Simulation summary

We ran PET-MAD-S 1.6 (machine-learned potential) on ordered Ta₀.₅Nb₀.₅Ru₃ in P4/mmm (-1.6% equibiaxial strain in (001)) and found that its energy relative to the unstrained cell is 4.267 meV/atom and its mean in-plane stress, positive in tension is -2.944 GPa.